YGa3Al2 [P-3m1], neutral Ga vacancy (14-fold site), 36-atom cell, from the pure elements; hybrid DFT (HSE06) (remark: doubtful: it includes the strain energy of another functional's geometry); defect formation energy 0.95 eV